| compound | space group | theory | bulk modulus [GPa] | expt. |
|---|---|---|---|---|
| BN2Sc | #122 | r2SCAN meta-GGA | 236 | - |
| Cs3InBi2 | Ibam | r2SCAN+rVV10 | 11 | - |
| half-Heusler FeTeTi | - | r2SCAN meta-GGA | 157 | - |
| As2Ca5F10MgMn2 | #166 | r2SCAN+U | 73 | - |
| Fe10Nb3Sn5Ti2 | #71 | r2SCAN meta-GGA | 142 | - |
| AlCaO6ScSi | #14 | r2SCAN meta-GGA | 117 | - |
| AlCo3Hf2 | #164 | r2SCAN meta-GGA | 169 | - |
| FeSi2Zr2 | #127 | r2SCAN meta-GGA | 142 | - |
| AlCr3Te6 | #162 | r2SCAN meta-GGA | 46 | - |
| O16Si3V10 | #166 | r2SCAN+U | 187 | - |
| ZnWN2 | P3m1 | r2SCAN meta-GGA | 272 | - |
| Co2TaZr | #59 | DFT (PBEsol) | 193 | - |
| AgInS2 | Pnma | r2SCAN meta-GGA | 65 | AgInS2 (chalcopyrite, I-42d): bulk modulus = 54.1 GPa |
| CGaV2 | #194 | r2SCAN meta-GGA | 189 | - |
| barium orthoarsenate (Ba3(AsO4)2) | #166 | r2SCAN meta-GGA | 78 | - |
| Al12Mo | #204 | r2SCAN meta-GGA | 96 | - |